Computed values

We ran r2SCAN+U on La₄Zn₂TaVO₁₂ (P1̄, No. 2) (remark: the magnetic order is undecided) and found that its magnetic moment is 0.10 μ_B/atom. When LiScTiO₄ (P4₁22, No. 91) is calculated with r²SCAN, the magnetic moment is 0.00 μ_B/atom. When K₇AsS₂ (P6₃/mmc, No. 194) is calculated with HSE06+D3, the calculated energy gap is 1.06 eV. We ran r²SCAN on Bi₇As₉O₂₄ (P1, No. 1) and found that its formation energy from the elements is -1.28 eV per atom.